DFT results

[rev-vdW-DF2] reaction Ta(CH3NCH2)* → Ta* + CH3NCH2* on N-terminated ε-TaN(10-11): tantalum-nitrogen distance in the activated complex (bond being broken) = 3.02 Å, absolute value of the transition-state imaginary frequency, frozen slab = 111 cm-1, q_ads(TS), net Bader charge = 0.07 e, E_ZPE(TS) − E_ZPE(IS) = -0.03 eV